Calculated properties

A substitutional Ru impurity at the Al site in corundum (alumina) (charge +2, spin 3/2, about C3 symmetry, nucleus: Ru with 6 O at 1.89 to 1.96 Å, part of the defect and with the most spin) was studied in r2SCAN on HSE06 geometries (remark: not checked against measurements), where its quadrupole coupling eQVzz/h of ¹⁰¹Ru equals 6.36 MHz.
Within DFT (r2SCAN), the Ru_Mo + C_i defect complex in molybdenum (Mo) (space group Im-3m) (supercell with 108 lattice sites) (remark: not checked against measurements) is found to have a binding energy (of the most stable configuration found, positive if they attract) of 0.482 eV.
An In atom (bonded to 7 O; to 6 O without the defect; 3.39 Å from the defect) at interstitial H (charge +1; as a hydroxyl; nearest metals Ga at 2.5 Å, In at 2.6 Å, In at 2.8 Å, In at 2.8 Å and In at 3.1 Å) in amorphous In-Ga-Zn oxide (In:Ga:Zn = 2:3:1) was studied in HSE06 on r2SCAN geometries (remark: such values missed their lab check, which had only other elements; a learned potential made the glass), where its quadrupole coupling C_Q of ¹¹⁵In equals 164 MHz.
Within r2SCAN on HSE06 geometries, F on O's site next to N on O's site in HfO2 (space group Pca21) (charge -1, spin 1/2, on the O site with 3 Hf at a mean 2.10 Å and the O site with 4 Hf at a mean 2.18 Å, about C1 symmetry, nucleus: Hf with 6 O at 2.07 to 2.42 Å and 1 F at 2.15 Å, with the most spin) (remark: this charge is never the stable one; the electron may be partly the host's own) is found to have a net spin on the atom (in its Voronoi cell) of 0.256 electrons.
Within r2SCAN+rVV10, a surface Ru atom (bonded to O and 9 Ru, and to Ru of the adsorbate; 1.2 Å below the adsorbate-free surface's top heavy atom; one of 2 alike) beside reacted (benzene)(1,3-cyclohexadiene)ruthenium (split into C6H8Ru (on O and Ru) and C6H6 (with no bond to the surface)) on Ru(0001) slab with an ordered (2×2) overlayer of O adatoms in threefold hcp positions (¼ monolayer) (surface coverage 0.99 nm⁻²) (remark: other products may be lower) is found to have a bond length Ru-O of 2.03 Å, a shortest bond length Ru-Ru of 2.53 Å, a longest bond length Ru-Ru of 2.84 Å and a bond length Ru-Ru (to the adsorbate) of 2.55 Å.
Within r2SCAN+rVV10, an isolated GaN(100) slab of 8 cation planes built from the B1 (Fm-3m) phase (2×2 lateral supercell (A = 36 Å²), top and bottom surfaces each carrying 2 H2O) (remark: the same calculation in HSE06 missed its lab check; it may have no barrier to the lower form; sensitive to the arrangement of H; only metastable; the k-mesh can miss a band edge) is found to have an ionisation energy (from the bulk band edge, mean of both faces) of 1.50 eV.
The band of the scissor of SiH2 bonded to C and Si (mixed with the antisymmetric deformation of SiH3 bonded to Si; one mode per cell) at the reacting site after the step Si2H6(g) → Si2H5* + H* (at the two atoms of one dimer (bare Si and bare C)) on bare Si(001) slab with the (2×1) reconstruction (2.4 nm² per periodic cell) was studied in r2SCAN+rVV10 (remark: not checked against measurements; the product may have lower forms), where its infrared intensity (per cell, field normal to the surface) equals 0.8 km/mol.
Within r2SCAN on r2SCAN+rVV10 geometries, intact adsorbed C2H4 on bare W(110) (coverage 0.88 per nm²) is found to have a work function with the adsorbate of 4.48 eV.
Within r2SCAN+rVV10, the band of the rock of CH3 bonded to N (the 3rd highest in wavenumber of 4 such; 2 modes per cell) at the reacting site after the step O-H* + SiMe2(NMe2)2 → O-SiMe(NMe2)2* + CH4 on alpha-cristobalite SiO2 (101) surface carrying 4.9 × 10¹⁴ single silanols/cm² (1.6 nm² per periodic cell) (remark: such values missed their lab check in r2SCAN+rVV10; the product may have lower forms) is found to have a harmonic wavenumber of the band's lowest mode of 1165 cm-1 and a harmonic wavenumber of the band's highest mode of 1175 cm-1.
the reaction HCl* → Cl* + H* on Si-terminated tetragonal WSi2(112) precovered with 12.1 F per nm² (1.24 nm² cell) was studied in optB88-vdW//rev-vdW-DF2 (remark: not checked against measurements; the surface itself rearranges; the layer rearranges into a higher form than its reference, and a lower one may exist; the layer has a lower arrangement that the search missed; the search may have missed a lower arrangement of the layer; may include a further rebuilding of the surface), where its reaction energy (each species adsorbed separately) equals -1.02 eV.
Within r2SCAN+rVV10, the band of the symmetric Ge-H stretch of GeH3 bonded to Ge (one mode per cell) at the reacting site after the step GeH4(g) → GeH3* + H* (at the two atoms of one dimer (bare Ge and bare Ge)) on bare Ge(001) slab with the (2×1) reconstruction (2.6 nm² per periodic cell) (remark: the product may have lower forms) is found to have a harmonic wavenumber of 2114 cm-1, an anharmonic wavenumber (Morse estimate) of 2036 cm-1 and a harmonic wavenumber with D in place of H of 1499 cm-1.
An O atom (bonded to 3 Ga at 1.84 to 1.97 Å) in amorphous oxide of Ga and Zn in the atomic ratio 5:1 (defect-free, melt-quenched sample 7) was studied in LAK on r2SCAN geometries (remark: such values missed their lab check; a learned potential made the glass), where its quadrupole coupling C_Q of ¹⁷O equals 5.58 MHz.
Within r2SCAN with HSE06 band edges, a substitutional Mn impurity at the Mg site in tetragonal magnesium fluoride (remark: such peaks were too low in GaN; this method missed its lab check on levels) is found to have an emission peak if radiative (electron capture at charge +1) of 3.51 eV.
An O atom (neighbours Ga at 1.87 Å (which has 4 O), Ga at 1.91 Å (4 O), Ga at 2.01 Å (5 O), Zn at 2.37 Å (4 O); 2.94 Å from the defect) at an O vacancy (charge 0; the missing O was bonded to 1 Ga and 2 Zn; nearest metals Ga at 1.5 Å, Zn at 1.5 Å, Zn at 1.9 Å, Ga at 3.0 Å and Zn at 3.3 Å) in amorphous Ga-Zn oxide (Ga:Zn = 1:2) was studied in r2SCAN with half a core hole (remark: such values missed their lab check; a learned potential made the glass), where its shift of the onset of the O K-edge absorption (relative to the same atom without the defect) equals -0.54 eV and its shift of the centroid of the O K-edge absorption (relative to the same atom without the defect) equals -0.12 eV.
Within r2SCAN+rVV10//rev-vdW-DF2, Al(Me-amd)(C2H5)2 adsorbed on Al/Ni-terminated NiAl(110) (Me-amd: N,N'-dimethylacetamidinate) (remark: the same calculation in rev-vdW-DF2 missed its lab check on binding energies) is found to have a harmonic free energy of adsorption at 10 Pa (200 °C) of 0.08 eV.
H interstitial in amorphous Ga2O3 (average over samples) was studied in HSE06 + transition-state theory with r2SCAN prefactors (remark: a learned potential made the glass; the activation energy is too high, to judge by measurements), where its log10 of the defect's diffusivity in cm²/s (charge +1, at 100 °C) equals -18.2, its log10 of the defect's diffusivity in cm²/s (charge +1, at 200 °C) equals -14.7, its log10 of the defect's diffusivity in cm²/s (charge +1, at 300 °C) equals -12.4 and its log10 of the defect's diffusivity in cm²/s (charge +1, at 400 °C) equals -10.8.
The complex formed by a substitutional Ti impurity at the Al site and a substitutional Sc impurity at the Al site in aluminum nitride (AlN) (charge -1, spin 1, about Cs symmetry, nucleus: Al with 4 N at 1.84 to 1.90 Å, 3.16 Å from the atom with the most spin, mean of 2 alike) was studied in hybrid DFT (HSE06) (remark: the isotropic part lacks core polarization), where its principal ²⁷Al hyperfine value (smallest in size) equals 4.19 MHz, its principal ²⁷Al hyperfine value (middle in size) equals 4.66 MHz and its principal ²⁷Al hyperfine value (largest in size) equals 6.14 MHz.
the reaction Al(EtCp)I2* → Al(EtCp)I* + I* on Al-terminated Ni2Al3(10-11) was studied in harmonic transition-state theory on optB88-vdW//rev-vdW-DF2 (remark: the same calculation in rev-vdW-DF2 missed its lab check on barriers; an adsorbate's ring lies on the surface, and has nearly left its metal), where its log10 of the forward rate constant in s⁻¹ (200 °C) equals 12.0, its log10 of the forward rate constant in s⁻¹ (300 °C) equals 12.0 and its log10 of the forward rate constant in s⁻¹ (400 °C) equals 12.1.
F at a vacancy trap on the N sublattice of Ti2CN (space group I41/amd) (fluorine with 6 Ti in its first coordination shell) was studied in DFT (r2SCAN) (remark: rough, from a coarse k-mesh), where its relaxation volume equals 4.4 Å³.
Within HISS, O-site N in amorphous In-Zn mixed oxide ([In]:[Zn] = 1:2) (substitutional on O, original coordination Zn 1.94 Å / In 2.17 Å / In 2.17 Å / Zn 2.32 Å, E_F = CBM, against ½N2 and ½O2) (remark: a learned potential made the glass; not checked against measurements, and a related check on crystals missed; one site in one model; includes a lasting rearrangement of the glass) is found to have a formation energy (charge +1) of 6.44 eV and a formation energy (charge -1) of 4.31 eV.
a Si vacancy near the interface of Al2O3 on 4H-SiC(0001) (0.8 Å into the 4H-SiC from interface 1, the Si face, (0001), of 4H-SiC against Al2O3, at a site bonded to 3 C + 1 O) was studied in hybrid DFT (HSE06) (remark: one site in one model; the defect moves or rebonds away from this site; includes a wider rearrangement of the stack; not converged with the cell's size; a broken-symmetry spin state; this method missed its lab check), where its effective correlation energy U (charge -2) equals -1.06 eV.
An O atom (bonded to 4 Zn; 2.28 Å from the defect) at an O vacancy (charge 0; the missing O was bonded to 1 Ga and 3 Zn; nearest metals Ga at 1.4 Å, Zn at 1.7 Å, Zn at 2.0 Å, Zn at 2.3 Å and Zn at 3.4 Å) in amorphous oxide of Ga and Zn in the atomic ratio 1:5 was studied in DFT (r2SCAN) (remark: not checked against measurements; a learned potential made the glass; with the core hole its sign may differ), where its initial-state O 1s binding-energy shift (relative to its element's mean in the defect-free film) equals 0.21 eV and its initial-state O 1s binding-energy shift (relative to the same atom without the defect) equals 0.56 eV.
A substitutional Sn impurity at the Si site in dinickel silicide (Ni2Si) (space group Pnma) was studied in RPBE on r2SCAN geometries (remark: not checked against measurements), where its solution energy (against bulk Sn and bulk Si) equals 1.68 eV.
A substitutional Y impurity at the Zr site in HZO (HfZrO4) (space group Pc) (M_tot = 1 μ_B at q = 0, M_tot = 0 μ_B at q = -1) was studied in DFT (r2SCAN) (remark: the same atoms are lower as another defect; from an extrapolated curve; such barriers missed their lab check, and real ones can be far lower), where its classical capture barrier from the configuration-coordinate curves (electron capture at charge 0) equals 2.11 eV.
A Si atom (in SiH3; bonded to 3 H, and to Si of the surface) of reacted Si2H6 (split into SiH3 (on Si) and SiH3 (on Ge)) on clean Si0.5Ge0.5(100)-p(2×2) with buckled dimers (surface coverage 0.82 nm⁻²) was studied in r2SCAN ΔSCF on r2SCAN+rVV10 geometries (remark: its lab check passed, but had no case like this; one random arrangement of the alloy; other products may be lower), where its core-level Si 2p3/2 binding energy (from the vacuum level of the adsorbate-free surface, calibrated to one measured line) equals 104.80 eV, its core-level Si 2p3/2 binding-energy shift (relative to the substrate's own line) equals 0.59 eV, its initial-state part of the Si 2p3/2 shift (relative to the substrate's own line) equals -0.61 eV and its final-state (screening) part of the Si 2p3/2 shift (relative to the substrate's own line) equals 1.20 eV.
the reaction SiH3N(C(CH3)(NCH(CH3)2))(CH(CH3)2)* → iPr-amd* + SiH3* on Ni/Si-terminated NiSi(010) (axes b < a < c) (iPr-amd: N,N'-diisopropylacetamidinate) was studied in harmonic transition-state theory on optB88-vdW//rev-vdW-DF2 (remark: the same calculation in rev-vdW-DF2 missed its lab check on barriers; a lower, chelated state may have been missed; the surface itself rearranges; the barrier may be too low, as DFT didn't follow the whole path), where its log10 of the forward rate constant in s⁻¹ (200 °C) equals 4.1, its log10 of the forward rate constant in s⁻¹ (300 °C) equals 5.9 and its log10 of the forward rate constant in s⁻¹ (400 °C) equals 7.2.
layered hexagonal (held flat) GaN with Be on 25% of the cation sites and Ge on 25% of the cation sites (stress-free, one quasi-random Ga24Be12Ge12N48 cell) was studied in DFT-LDA (remark: not checked against measurements), where its energy relative to the wurtzite phase equals 454.8 meV per formula unit.
a CuInP2S6-type monolayer of AgInP2Se6 (relaxed from a polar starting point, downward polarization) was studied in DFT (r2SCAN) (remark: not checked against measurements; it has no polar well), where its lattice constant equals 6.526 Å, its thickness between its outer atomic planes equals 3.53 Å and its electrostatic potential step (vacuum above minus below) equals 0.001 V.
The complex formed by a vacancy on the N sublattice and a substitutional B impurity at the Si site in β-silicon nitride (at the N site with 3 Si neighbors (average distance 1.73 Å), spin moment 0 μB in the 0 charge state and 1 μB in the -1 charge state) was studied in DFT (r2SCAN) (remark: one charge is never the lowest (negative U); this method missed its lab check), where its transition level above valence band (0/-1) equals 4.17 eV and its transition level below conduction band (0/-1) equals 0.82 eV.
Within BEEF-vdW on rev-vdW-DF2 geometries, an ordered monolayer of the sulfonic acid C4H10O3S (R-SO3H → RSO3* + ½ H2, R = butyl) on bare Au(111) (remark: not checked against measurements; without the herringbone reconstruction; a small difference, which magnifies errors) is found to have a reaction energy per added molecule (on going from 3.43 to 3.92 per nm², negative if favourable) of -0.2 eV and a reaction energy per added molecule (on going from 3.92 to 4.58 per nm², negative if favourable) of -0.1 eV.
An O atom (bonded to 3 In and 1 Ga; 2.65 Å from the defect) at interstitial H (charge -1; as a hydroxyl; nearest metals In at 2.4 Å, In at 2.6 Å, In at 2.8 Å, In at 2.8 Å and In at 3.5 Å) in amorphous In-Ga oxide (In:Ga = 3:1) was studied in LAK on r2SCAN geometries (remark: such values missed their lab check; a learned potential made the glass; it may ionize in a larger cell; metals trap two of the electrons, and in HSE06 such forms are almost never as stable as charge +1; includes a lasting rearrangement of the glass), where its quadrupole coupling C_Q of ¹⁷O equals 2.33 MHz.
the surface reaction RuH2_ads → RuH_ads + H_ads on RuAl(110), Al/Ru termination was studied in optB88-vdW//rev-vdW-DF2 (remark: this method puts whole depositions too far uphill), where its reaction energy (each species adsorbed separately) equals -0.22 eV.